ωB97M-V/SMD//B3LYP-D4 run on the intermediate in the aqueous cleavage of the Ta-N bond of TaO(OH)2-NHTaO(OH)2 (a cluster model of the oxidised surface of a nitride of Ta) by HF with H3O⁺, 3 further explicit waters, etchant at 1 mol/L, its parts already together, a path on which the metal first binds the new group; at this point: with the bond whole and a new group other than water on the metal finished: Ta-N Wiberg bond order (bond to the leaving group) = 0.48